Relaxed structures from a DFT study of Mg on Si's site next to Si on N's site in Si3N4 (P63/m)

They can include metastable forms and reference structures, such as a clean host or a free molecule. Learned potentials proposed many of the starting structures, and made any amorphous part.

A periodic cell (MgN95Si72, charge +3), relaxed in HSE06:
168
Lattice="0 -13.1593 0 11.3963 -6.5797 0 -3.7988 6.5797 11.6104" pbc="T T T"
N 8.62 -15.314 0.719
Si 5.38 -14.678 0.748
Si 10.033 -14.307 0.702
N 1.356 -11.202 0.735
N 8.972 -11.189 0.733
Si -0.22 -10.488 0.719
Si 7.385 -10.495 0.727
N -0.004 -8.77 0.742
N 4.82 -8.764 0.735
Si 1.59 -8.104 0.719
Si 9.179 -8.114 0.722
Si 6.2 -7.727 0.727
N 1.359 -6.388 0.721
N 9.001 -6.389 0.717
N 5.19 -4.582 0.722
Si 3.585 -3.926 0.715
N 1.028 -2.166 0.735
Si 2.433 -1.154 0.736
N 5.22 -12.958 0.82
N 7.575 -8.782 0.769
N 3.808 -2.213 0.777
Si 7.903 -15.903 2.148
Si 6.029 -5.05 2.135
N 10.354 -17.54 2.178
N 6.312 -15.08 2.228
N 2.449 -13.36 2.193
N 9.864 -13.348 2.191
Si 2.189 -11.639 2.179
Si 9.846 -11.584 2.163
N 6.652 -11.141 2.224
N 3.77 -10.94 2.191
Si 4 -9.228 2.18
N 10.017 -8.575 2.18
N 2.428 -8.527 2.179
N 6.138 -6.757 2.195
Si 1.361 -5.465 2.172
Si 9.006 -5.459 2.167
N 2.789 -4.489 2.166
N 0.021 -4.377 2.191
N 7.62 -4.41 2.187
Si 0.222 -2.655 2.179
Si 5.102 -11.995 2.3
Mg 7.626 -13.215 2.865
N 8.594 -15.215 3.619
N 8.914 -11.29 3.627
N 1.358 -11.218 3.631
Si -0.207 -10.507 3.629
N 0.023 -8.793 3.621
N 4.834 -8.768 3.629
N 7.597 -8.746 3.62
Si 1.608 -8.106 3.637
Si 9.203 -8.091 3.629
Si 6.206 -7.716 3.632
N 1.348 -6.393 3.635
N 9.022 -6.377 3.627
N 5.251 -4.31 3.621
Si 3.439 -3.952 3.636
Si 5.417 -2.405 3.642
N 3.752 -2.256 3.627
N 1.032 -2.178 3.635
Si 2.419 -1.142 3.637
Si 10.109 -14.309 3.656
Si 7.384 -10.431 3.655
Si 5.159 -11.988 4.991
Si 2.2 -11.645 5.085
N 3.784 -10.959 5.064
N 6.59 -11.005 5.064
Si 4.008 -9.245 5.083
N 2.433 -8.537 5.088
N -1.394 -6.784 5.092
N 6.149 -6.742 5.06
Si 1.334 -5.463 5.106
Si 9.002 -5.436 5.082
Si -1.588 -5.061 5.11
Si 6.048 -5.027 5.124
N 2.772 -4.484 5.099
N -0.012 -4.383 5.075
N 7.631 -4.371 5.059
Si 0.21 -2.668 5.089
Si 7.87 -2.669 5.117
N -1.381 -1.985 5.077
N 6.253 -2.001 5.065
N 2.438 -0.207 5.078
N -1.027 2.196 5.078
N 8.631 -15.309 6.549
N 5.213 -12.957 6.455
N 1.365 -11.206 6.528
N 8.961 -11.193 6.539
Si -0.21 -10.491 6.539
Si 7.379 -10.484 6.542
N 0.007 -8.78 6.533
N 4.817 -8.751 6.527
N 7.581 -8.765 6.504
Si 9.18 -8.102 6.533
Si 6.203 -7.718 6.53
N 8.999 -6.376 6.526
N 5.18 -4.59 6.535
N 1.022 -2.175 6.531
N 3.798 -2.212 6.503
Si 5.379 -1.517 6.513
Si 2.426 -1.159 6.537
Si 1.595 -8.106 6.551
Si -1.351 -7.727 6.563
N 1.376 -6.388 6.558
Si 3.577 -3.925 6.551
Si 5.174 -12.015 7.945
N 3.798 -10.972 7.961
N 6.572 -10.991 7.976
Si 4.01 -9.257 7.981
N 2.427 -8.551 8
N -1.396 -6.779 8
N 6.184 -6.774 7.978
Si 1.364 -5.435 8.014
Si -1.593 -5.057 8
Si 6.009 -5.051 7.996
N -0.005 -4.384 7.992
N 2.776 -4.423 7.995
N 7.597 -4.377 7.976
Si 0.208 -2.67 7.988
Si 7.804 -2.661 7.996
N -1.38 -1.973 7.979
N 6.218 -1.958 7.965
N 2.402 -0.212 7.983
Si -2.423 1.153 7.984
Si 2.209 1.512 7.979
N -1.023 2.172 7.983
Si 7.378 -10.491 9.432
N 4.815 -8.751 9.432
N 7.592 -8.775 9.43
Si -1.374 -7.733 9.449
Si 6.217 -7.732 9.425
N -2.434 -4.616 9.446
N 5.167 -4.605 9.439
Si 3.578 -3.913 9.446
N 1.016 -2.178 9.44
N 3.792 -2.201 9.444
Si -2.213 -1.522 9.431
Si 5.382 -1.521 9.425
Si 2.416 -1.157 9.437
N -2.404 0.202 9.432
N 5.2 0.202 9.409
N 1.375 1.967 9.429
Si -0.212 2.665 9.432
N -2.785 4.417 9.442
N -0.001 -8.78 9.455
Si 1.587 -8.1 9.451
N 1.401 -6.379 9.474
Si 5.177 -12.014 10.865
N 3.801 -10.964 10.892
N 6.568 -10.983 10.885
Si 4.005 -9.252 10.869
N 2.426 -8.537 10.917
N -1.388 -6.788 10.903
N 6.185 -6.776 10.881
Si 1.369 -5.436 10.932
Si -1.596 -5.065 10.893
Si 6.012 -5.051 10.876
N -0.004 -4.394 10.918
N 2.778 -4.424 10.91
N 7.597 -4.378 10.896
Si 0.208 -2.68 10.888
Si 7.807 -2.663 10.889
N -1.375 -1.973 10.886
N 6.213 -1.978 10.884
N 2.388 -0.203 10.893
Si -2.431 1.149 10.879
Si 2.214 1.52 10.868
N -1.017 2.156 10.889

A periodic cell (MgN95Si72, charge +3), relaxed in HSE06:
168
Lattice="0 -13.1593 0 11.3963 -6.5797 0 -3.7988 6.5797 11.6104" pbc="T T T"
N 8.561 -15.181 0.733
Si 5.348 -14.742 0.749
Si 10.1 -14.308 0.702
N 8.893 -11.291 0.742
N 1.37 -11.215 0.729
Si -0.202 -10.512 0.715
Si 7.358 -10.414 0.725
N 0.018 -8.794 0.729
N 4.836 -8.767 0.731
Si 1.61 -8.113 0.716
Si 9.199 -8.083 0.716
Si 6.196 -7.7 0.725
N 1.355 -6.398 0.716
N 9.019 -6.37 0.707
N 5.188 -4.574 0.715
Si 3.575 -3.939 0.71
N 1.014 -2.159 0.729
Si 2.412 -1.151 0.731
N 5.376 -12.983 0.838
N 7.59 -8.735 0.753
N 3.776 -2.22 0.763
Mg 7.609 -13.119 1.346
Si 6.036 -5.038 2.133
N 10.366 -17.541 2.168
Si 7.895 -15.888 2.185
N 6.285 -15.145 2.196
N 2.464 -13.36 2.186
N 9.874 -13.344 2.166
Si 2.203 -11.637 2.18
Si 9.845 -11.585 2.203
N 6.656 -11.105 2.197
N 3.79 -10.954 2.173
Si 4.009 -9.237 2.178
N 10.017 -8.571 2.167
N 2.434 -8.536 2.176
N 6.137 -6.747 2.193
Si 1.359 -5.467 2.169
Si 9.012 -5.452 2.166
N 2.789 -4.493 2.162
N 0.021 -4.376 2.166
N 7.63 -4.405 2.162
Si 0.219 -2.656 2.177
Si 5.134 -11.996 2.368
N 8.645 -15.335 3.632
Si 10.038 -14.304 3.648
N 1.362 -11.201 3.623
N 8.995 -11.171 3.639
Si -0.212 -10.482 3.625
Si 7.418 -10.465 3.649
N 0.004 -8.766 3.609
N 4.831 -8.764 3.624
N 7.593 -8.757 3.608
Si 1.595 -8.104 3.632
Si 9.196 -8.102 3.625
Si 6.21 -7.723 3.627
N 1.361 -6.386 3.63
N 9.022 -6.382 3.618
N 5.255 -4.318 3.619
Si 3.45 -3.956 3.631
Si 5.427 -2.397 3.642
N 3.757 -2.258 3.62
N 1.035 -2.177 3.627
Si 2.426 -1.145 3.633
Si 5.175 -11.98 4.975
Si 2.204 -11.638 5.077
N 3.788 -10.955 5.063
N 6.598 -10.995 5.059
Si 4.007 -9.243 5.078
N 2.428 -8.538 5.081
N -1.401 -6.775 5.086
N 6.148 -6.748 5.055
Si 1.343 -5.461 5.103
Si 9.007 -5.441 5.076
Si -1.581 -5.05 5.104
Si 6.049 -5.032 5.121
N 2.782 -4.484 5.095
N 0.005 -4.381 5.084
N 7.631 -4.387 5.068
Si 0.214 -2.667 5.086
Si 7.877 -2.682 5.109
N -1.371 -1.972 5.073
N 6.253 -2.03 5.071
N 2.438 -0.203 5.07
N -1.016 2.183 5.073
N 5.219 -12.955 6.443
N 8.634 -15.317 6.547
N 1.371 -11.201 6.524
N 8.972 -11.182 6.541
Si -0.209 -10.491 6.531
Si 7.387 -10.482 6.53
N 0.006 -8.779 6.529
N 7.588 -8.762 6.504
N 4.817 -8.746 6.524
Si 1.593 -8.108 6.542
Si 9.188 -8.1 6.528
Si -1.355 -7.723 6.548
Si 6.208 -7.719 6.522
N 9.003 -6.377 6.525
N 5.18 -4.596 6.535
Si 3.583 -3.921 6.545
N 1.029 -2.173 6.528
N 3.803 -2.208 6.501
Si 5.388 -1.516 6.501
Si 2.431 -1.155 6.53
N 1.384 -6.389 6.558
Si 5.182 -12.013 7.931
N 3.805 -10.969 7.963
N 6.579 -10.987 7.97
Si 4.012 -9.255 7.974
N 2.428 -8.552 7.995
N -1.392 -6.779 7.995
N 6.189 -6.775 7.974
Si 1.37 -5.434 8.008
Si -1.588 -5.056 7.993
Si 6.013 -5.053 7.99
N 0.002 -4.384 7.999
N 2.78 -4.42 7.991
N 7.598 -4.377 7.983
Si 0.216 -2.67 7.982
Si 7.806 -2.66 7.989
N -1.37 -1.97 7.976
N 6.22 -1.957 7.962
N 2.404 -0.207 7.978
Si -2.422 1.153 7.978
Si 2.214 1.517 7.972
N -1.019 2.169 7.979
Si 7.387 -10.49 9.423
N 7.6 -8.774 9.428
N 4.814 -8.74 9.432
Si 1.584 -8.103 9.439
Si -1.373 -7.735 9.439
Si 6.226 -7.734 9.413
N -2.425 -4.616 9.445
N 5.165 -4.611 9.44
Si 3.583 -3.905 9.434
N 1.026 -2.182 9.438
N 3.795 -2.195 9.442
Si -2.203 -1.522 9.426
Si 5.384 -1.515 9.416
Si 2.418 -1.15 9.431
N -2.408 0.201 9.429
N 5.204 0.208 9.404
N 1.38 1.977 9.424
Si -0.212 2.663 9.425
N -2.784 4.417 9.441
N -0.001 -8.782 9.451
N 1.418 -6.378 9.476
Si 5.184 -12.004 10.856
N 6.571 -10.97 10.879
N 3.809 -10.949 10.897
Si 4.002 -9.243 10.864
N 2.42 -8.538 10.91
N -1.37 -6.79 10.898
N 6.19 -6.781 10.879
Si 1.384 -5.435 10.929
Si -1.585 -5.069 10.887
Si 6.012 -5.056 10.87
N 0.011 -4.404 10.928
N 2.788 -4.415 10.909
N 7.588 -4.378 10.905
Si 0.222 -2.683 10.885
Si 7.804 -2.662 10.883
N -1.361 -1.977 10.88
N 6.209 -1.984 10.879
N 2.389 -0.189 10.884
Si -2.436 1.144 10.876
Si 2.217 1.533 10.864
N -1.023 2.151 10.881

A periodic cell (MgN95Si72, charge +1), relaxed in HSE06:
168
Lattice="0 -13.1593 0 11.3963 -6.5797 0 -3.7988 6.5797 11.6104" pbc="T T T"
N 8.62 -15.34 0.719
Si 5.4 -14.678 0.725
Si 10.018 -14.32 0.712
N 5.239 -12.948 0.733
N 1.374 -11.194 0.728
N 8.972 -11.165 0.731
Si -0.215 -10.505 0.727
Si 7.386 -10.457 0.743
N -0.007 -8.789 0.72
N 4.792 -8.773 0.732
Si 1.583 -8.114 0.721
Si 9.182 -8.094 0.729
N 1.418 -6.388 0.725
N 8.991 -6.378 0.721
N 5.181 -4.53 0.706
Si 3.578 -3.881 0.719
N 1.035 -2.179 0.715
N 3.801 -2.172 0.728
Si 2.423 -1.142 0.721
Si 6.13 -7.688 0.77
N 7.562 -8.718 0.877
N 10.383 -17.617 2.187
Si 7.825 -15.826 2.175
N 6.237 -15.136 2.175
N 2.382 -13.368 2.179
N 9.989 -13.375 2.164
Si 5.202 -12.014 2.187
Si 2.207 -11.651 2.177
Si 9.836 -11.656 2.159
N 3.809 -10.998 2.183
N 6.602 -10.961 2.202
Si 3.992 -9.299 2.175
N 2.412 -8.58 2.174
N 10.07 -8.571 2.15
N 5.951 -6.712 2.21
Si 8.97 -5.454 2.174
Si 1.394 -5.449 2.181
Si 6.011 -4.975 2.152
N 0.022 -4.402 2.166
N 2.783 -4.399 2.178
N 7.62 -4.391 2.179
Si 0.263 -2.703 2.164
N 8.626 -15.336 3.628
Si 5.403 -14.691 3.629
Si 10.027 -14.314 3.625
N 5.243 -12.963 3.628
N 1.381 -11.194 3.628
N 9.027 -11.223 3.628
Si -0.207 -10.505 3.626
Si 7.475 -10.516 3.629
N -0.007 -8.794 3.624
N 4.801 -8.745 3.628
Si 9.308 -8.215 3.628
Si 1.581 -8.113 3.628
Mg 6.828 -7.895 3.628
Si 4.537 -6.886 3.628
N 8.895 -6.488 3.626
N 1.337 -6.394 3.63
N 5.216 -4.49 3.629
Si 3.578 -3.883 3.63
N 1.034 -2.19 3.63
N 3.802 -2.176 3.632
Si 2.423 -1.147 3.631
N 5.952 -6.712 5.047
Si 5.202 -12.014 5.07
Si 2.208 -11.651 5.08
N 3.81 -10.998 5.072
N 6.602 -10.962 5.056
Si 3.993 -9.299 5.08
N 2.413 -8.58 5.081
N -1.407 -6.795 5.087
Si 8.969 -5.455 5.079
Si 1.395 -5.448 5.08
Si -1.561 -5.076 5.098
Si 6.011 -4.976 5.105
N 0.023 -4.402 5.093
N 2.783 -4.397 5.083
N 7.62 -4.391 5.077
Si 0.263 -2.702 5.096
Si 7.825 -2.667 5.081
N -1.327 -1.991 5.105
N 6.236 -1.977 5.084
N 2.382 -0.209 5.085
N -1.014 2.121 5.064
N 7.562 -8.719 6.382
N 8.619 -15.34 6.536
N 5.239 -12.948 6.524
N 1.374 -11.196 6.527
N 8.973 -11.164 6.527
Si -0.215 -10.506 6.524
Si 7.387 -10.458 6.515
N -0.007 -8.79 6.524
N 4.795 -8.775 6.523
Si 1.585 -8.114 6.535
Si 9.181 -8.095 6.526
Si -1.378 -7.741 6.537
Si 6.131 -7.689 6.486
N 1.42 -6.386 6.537
N 8.988 -6.38 6.531
Si 3.578 -3.88 6.542
N 1.034 -2.178 6.546
N 3.8 -2.171 6.54
Si 5.399 -1.518 6.534
Si 2.422 -1.141 6.544
N 5.18 -4.531 6.552
Si 5.186 -11.997 7.973
N 3.799 -10.97 7.977
N 6.58 -10.957 7.965
Si 3.999 -9.258 7.985
N 2.418 -8.556 7.986
N -1.412 -6.781 7.979
N 6.157 -6.773 7.959
Si 1.382 -5.426 7.986
Si -1.594 -5.056 7.984
Si 5.997 -5.041 7.988
N -0.002 -4.387 7.983
N 2.776 -4.392 7.99
N 7.593 -4.386 7.985
Si 0.207 -2.674 7.986
Si 7.806 -2.671 7.987
N -1.39 -1.976 7.973
N 6.224 -1.964 7.99
N 2.389 -0.2 7.997
Si -2.426 1.155 7.986
Si 2.206 1.522 7.983
N -1.022 2.165 7.977
Si 7.383 -10.479 9.428
N -0.005 -8.767 9.431
N 4.814 -8.753 9.427
N 7.588 -8.763 9.396
Si 1.588 -8.095 9.436
Si -1.384 -7.728 9.433
Si 6.205 -7.724 9.415
N 1.42 -6.368 9.442
N -2.431 -4.605 9.432
N 5.164 -4.601 9.441
Si 3.583 -3.894 9.444
N 1.006 -2.166 9.437
Si -2.216 -1.517 9.429
Si 5.387 -1.51 9.435
N -2.396 0.205 9.433
N 5.214 0.213 9.426
N 1.369 1.978 9.427
Si -0.217 2.677 9.429
N -2.787 4.411 9.436
N 3.793 -2.178 9.473
Si 2.406 -1.143 9.453
Si 5.174 -12.001 10.876
N 3.797 -10.965 10.881
N 6.578 -10.988 10.881
Si 4.009 -9.25 10.879
N 2.429 -8.543 10.883
N -1.411 -6.778 10.882
N 6.184 -6.782 10.876
Si 1.387 -5.418 10.893
Si -1.593 -5.058 10.882
Si 6.002 -5.056 10.885
N -0.001 -4.39 10.887
N 2.778 -4.372 10.905
N 7.595 -4.388 10.888
Si 0.198 -2.678 10.881
Si 7.805 -2.675 10.884
N -1.386 -1.98 10.877
N 6.21 -1.974 10.893
N 2.36 -0.193 10.909
Si -2.42 1.151 10.888
Si 2.2 1.539 10.88
N -1.022 2.177 10.883

A periodic cell (MgN95Si72, net moment 1 μB), relaxed in HSE06:
168
Lattice="0 -13.1593 0 11.3963 -6.5797 0 -3.7988 6.5797 11.6104" pbc="T T T"
N 8.62 -15.325 0.714
Si 5.391 -14.693 0.718
Si 10.02 -14.307 0.706
N 5.182 -12.978 0.709
N 1.372 -11.194 0.721
N 8.975 -11.168 0.724
Si -0.202 -10.474 0.709
N 0.002 -8.764 0.693
N 4.792 -8.781 0.734
Si 1.589 -8.099 0.713
N 1.418 -6.378 0.722
N 8.999 -6.367 0.735
N 5.187 -4.55 0.715
Si 3.583 -3.901 0.725
N 1.044 -2.192 0.713
N 3.798 -2.193 0.728
Si 2.425 -1.154 0.72
Si 7.375 -10.49 0.751
Si 9.183 -8.093 0.758
Si 6.144 -7.707 0.782
N 7.561 -8.746 0.873
N 10.397 -17.532 2.162
Si 7.824 -15.814 2.172
N 6.234 -15.129 2.171
N 2.376 -13.379 2.178
N 9.995 -13.367 2.158
Si 5.17 -12.053 2.173
Si 2.192 -11.662 2.176
Si 9.819 -11.644 2.17
N 6.589 -11.086 2.161
N 3.791 -11.011 2.176
Si 3.98 -9.314 2.172
N 2.407 -8.578 2.166
N 10.094 -8.526 2.16
N 5.985 -6.737 2.227
Si 1.382 -5.438 2.179
Si 9.016 -5.399 2.175
Si 6.034 -4.996 2.158
N 0.012 -4.393 2.166
N 2.787 -4.413 2.179
N 7.628 -4.375 2.168
Si 0.25 -2.688 2.169
N 8.623 -15.317 3.627
Si 5.394 -14.703 3.63
Si 10.029 -14.299 3.624
N 5.182 -12.989 3.629
N 1.367 -11.204 3.629
N 8.993 -11.237 3.626
Si -0.203 -10.476 3.627
Si 7.394 -10.539 3.627
N 0.002 -8.768 3.623
N 4.772 -8.768 3.625
Si 1.589 -8.096 3.625
Mg 6.84 -8.076 3.626
Si 9.287 -8.079 3.629
Si 4.584 -6.908 3.627
N 1.339 -6.382 3.627
N 9.109 -6.314 3.627
N 5.233 -4.497 3.628
Si 3.587 -3.905 3.63
N 1.047 -2.202 3.63
N 3.8 -2.198 3.632
Si 2.426 -1.161 3.632
N 5.985 -6.737 5.027
Si 5.17 -12.054 5.084
Si 2.193 -11.662 5.082
N 6.589 -11.086 5.092
N 3.791 -11.012 5.079
Si 3.981 -9.314 5.079
N 2.408 -8.578 5.082
N -1.402 -6.787 5.088
Si 1.383 -5.437 5.076
Si 9.015 -5.4 5.079
Si -1.578 -5.063 5.082
Si 6.034 -4.996 5.098
N 0.013 -4.392 5.09
N 2.787 -4.412 5.081
N 7.628 -4.375 5.087
Si 0.251 -2.687 5.091
Si 7.823 -2.655 5.083
N 6.233 -1.97 5.089
N -1.302 -1.946 5.097
N 2.377 -0.22 5.088
N -1 2.206 5.09
N 7.561 -8.746 6.383
N 8.617 -15.325 6.541
N 5.183 -12.978 6.548
N 1.373 -11.197 6.537
N 8.976 -11.165 6.528
Si -0.202 -10.475 6.543
Si 7.375 -10.49 6.502
N 0.002 -8.765 6.547
N 4.795 -8.783 6.516
Si 1.591 -8.099 6.534
Si 9.182 -8.093 6.498
Si -1.377 -7.728 6.538
Si 6.145 -7.706 6.472
N 1.42 -6.377 6.532
N 8.996 -6.367 6.519
N 5.186 -4.55 6.541
Si 3.582 -3.9 6.536
N 1.044 -2.191 6.548
N 3.798 -2.193 6.542
Si 5.39 -1.534 6.544
Si 2.425 -1.154 6.548
N 6.164 -6.781 7.948
Si 5.178 -12.01 7.982
N 3.797 -10.973 7.985
N 6.577 -10.977 7.967
Si 4.004 -9.261 7.981
N 2.424 -8.553 7.984
N -1.412 -6.776 7.985
Si 1.38 -5.425 7.982
Si -1.594 -5.052 7.98
Si 6.003 -5.05 7.981
N -0.001 -4.386 7.985
N 2.782 -4.406 7.988
N 7.597 -4.386 7.985
Si 0.204 -2.671 7.981
Si 7.807 -2.671 7.989
N -1.39 -1.971 7.962
N 6.222 -1.972 7.999
N 2.388 -0.208 8.001
Si -2.421 1.155 7.978
Si 2.208 1.514 7.988
N -1.02 2.175 7.984
Si 7.381 -10.483 9.419
N -0.004 -8.771 9.437
N 4.817 -8.754 9.423
N 7.59 -8.767 9.388
Si 1.589 -8.098 9.432
Si -1.384 -7.73 9.434
Si 6.21 -7.725 9.407
N 1.412 -6.374 9.432
N -2.431 -4.605 9.431
N 5.168 -4.606 9.433
Si 3.584 -3.905 9.443
N 1.006 -2.169 9.436
Si -2.214 -1.517 9.417
Si 5.386 -1.517 9.449
N -2.395 0.205 9.428
N 5.211 0.206 9.439
N 1.371 1.97 9.434
Si -0.213 2.673 9.436
N -2.788 4.412 9.439
N 3.792 -2.188 9.473
Si 2.408 -1.151 9.457
Si 5.18 -12.004 10.887
N 3.8 -10.967 10.88
N 6.579 -10.98 10.876
Si 4.013 -9.252 10.877
N 2.43 -8.551 10.877
N -1.413 -6.783 10.883
N 6.187 -6.778 10.864
Si 1.377 -5.429 10.886
Si -1.594 -5.062 10.88
Si 6.004 -5.053 10.882
N -0.004 -4.392 10.881
N 2.777 -4.396 10.896
N 7.596 -4.386 10.881
Si 0.2 -2.68 10.88
Si 7.802 -2.672 10.89
N -1.381 -1.973 10.87
N 6.207 -1.972 10.906
N 2.367 -0.204 10.916
Si -2.421 1.153 10.882
Si 2.206 1.528 10.886
N -1.016 2.167 10.885

A periodic cell (MgN95Si72, charge +3), relaxed in DD-r2SCAN (24.8% exact exchange):
168
Lattice="0 -13.1054 0 11.3496 -6.5527 0 -3.7832 6.5527 11.5686" pbc="T T T"
N 8.525 -15.123 0.733
Si 5.324 -14.678 0.748
Si 10.056 -14.253 0.702
N 1.366 -11.169 0.728
N 8.86 -11.243 0.743
Si -0.2 -10.468 0.715
Si 7.331 -10.372 0.724
N 0.018 -8.757 0.728
N 4.813 -8.73 0.731
Si 1.602 -8.076 0.716
Si 9.16 -8.047 0.716
Si 6.169 -7.67 0.724
N 1.351 -6.368 0.716
N 8.981 -6.341 0.707
N 5.168 -4.556 0.715
Si 3.562 -3.923 0.709
N 1.007 -2.151 0.728
Si 2.4 -1.148 0.73
N 5.349 -12.926 0.837
N 7.558 -8.699 0.752
N 3.76 -2.21 0.762
Mg 7.576 -13.066 1.357
Si 6.011 -5.019 2.128
N 10.325 -17.468 2.162
Si 7.86 -15.824 2.179
N 6.257 -15.081 2.19
N 2.449 -13.307 2.18
N 9.834 -13.291 2.16
Si 2.193 -11.591 2.174
Si 9.807 -11.539 2.197
N 6.629 -11.056 2.191
N 3.773 -10.909 2.168
Si 3.989 -9.198 2.172
N 2.421 -8.499 2.171
N 9.974 -8.533 2.162
N 6.111 -6.721 2.187
Si 1.356 -5.441 2.163
Si 8.977 -5.427 2.161
N 2.779 -4.471 2.157
N 0.021 -4.358 2.161
N 7.598 -4.386 2.156
Si 0.215 -2.643 2.171
Si 5.113 -11.942 2.359
N 8.607 -15.274 3.62
Si 9.995 -14.247 3.637
N 1.358 -11.155 3.612
N 8.96 -11.125 3.627
Si -0.208 -10.439 3.614
Si 7.39 -10.421 3.638
N 0.003 -8.729 3.598
N 4.808 -8.729 3.613
N 7.561 -8.72 3.598
Si 1.587 -8.067 3.621
Si 9.157 -8.065 3.615
Si 6.182 -7.693 3.616
N 1.356 -6.357 3.619
N 8.984 -6.352 3.607
N 5.235 -4.299 3.608
Si 3.44 -3.939 3.62
Si 5.402 -2.381 3.63
N 1.027 -2.168 3.616
N 3.741 -2.246 3.609
Si 2.413 -1.141 3.622
Si 5.155 -11.928 4.961
N 3.772 -10.91 5.047
N 6.573 -10.947 5.042
N 6.123 -6.722 5.039
Si 2.195 -11.592 5.062
Si 3.988 -9.204 5.062
N 2.416 -8.501 5.065
N -1.397 -6.749 5.069
Si 1.34 -5.435 5.087
Si 8.971 -5.416 5.06
Si -1.575 -5.031 5.088
Si 6.025 -5.013 5.104
N 2.773 -4.462 5.078
N 0.004 -4.363 5.068
N 7.599 -4.368 5.053
Si 0.21 -2.655 5.07
Si 7.841 -2.669 5.093
N -1.369 -1.962 5.057
N 6.224 -2.02 5.054
N 2.425 -0.204 5.054
N -1.01 2.176 5.057
N 5.197 -12.899 6.422
N 8.596 -15.255 6.526
N 1.367 -11.154 6.503
N 8.937 -11.136 6.519
Si -0.206 -10.447 6.51
Si 7.359 -10.439 6.509
N 0.005 -8.742 6.508
N 4.794 -8.711 6.502
N 7.556 -8.725 6.483
Si 1.585 -8.071 6.521
Si 9.148 -8.064 6.506
Si -1.353 -7.693 6.526
Si 6.18 -7.689 6.5
N 1.379 -6.359 6.536
N 8.965 -6.347 6.504
N 5.161 -4.577 6.513
Si 3.571 -3.904 6.524
N 1.022 -2.165 6.507
N 3.787 -2.198 6.48
Si 5.364 -1.507 6.479
Si 2.418 -1.151 6.508
Si 5.162 -11.96 7.905
N 3.789 -10.924 7.937
N 6.553 -10.94 7.943
Si 3.992 -9.216 7.948
N 6.163 -6.749 7.947
N -1.368 -1.96 7.95
N 6.192 -1.947 7.935
Si 2.205 1.509 7.945
N 2.415 -8.515 7.968
N -1.387 -6.753 7.968
Si 1.366 -5.408 7.982
Si -1.581 -5.038 7.967
Si 5.988 -5.034 7.963
N 0.002 -4.366 7.972
N 2.77 -4.399 7.965
N 7.566 -4.358 7.957
Si 0.211 -2.658 7.956
Si 7.771 -2.648 7.962
N 2.393 -0.208 7.952
Si -2.41 1.151 7.951
N -1.014 2.162 7.952
Si 7.359 -10.446 9.392
N -0.001 -8.745 9.419
N 4.792 -8.705 9.401
N 7.568 -8.737 9.397
Si 1.576 -8.066 9.407
Si -1.37 -7.704 9.407
Si 6.198 -7.704 9.382
N 1.411 -6.349 9.444
N -2.414 -4.597 9.413
N 5.146 -4.593 9.408
Si 3.57 -3.889 9.403
N 1.019 -2.173 9.406
N 3.779 -2.185 9.41
Si -2.196 -1.512 9.394
Si 5.361 -1.506 9.385
Si 2.406 -1.147 9.399
N -2.398 0.204 9.397
N 5.182 0.21 9.372
N 1.376 1.968 9.393
Si -0.209 2.653 9.393
N -2.775 4.398 9.409
Si 5.163 -11.952 10.819
N 6.546 -10.924 10.842
Si 3.983 -9.204 10.827
N 6.164 -6.755 10.843
Si 5.988 -5.037 10.833
Si 0.217 -2.671 10.848
Si 7.769 -2.65 10.846
N -1.359 -1.967 10.843
N 6.181 -1.974 10.842
N 2.379 -0.19 10.847
Si -2.424 1.142 10.839
Si 2.208 1.524 10.827
N -1.017 2.145 10.844
N 3.793 -10.904 10.859
N 2.407 -8.502 10.874
N -1.367 -6.763 10.861
Si 1.379 -5.41 10.892
Si -1.579 -5.05 10.85
N 0.01 -4.385 10.89
N 2.778 -4.395 10.873
N 7.556 -4.36 10.868
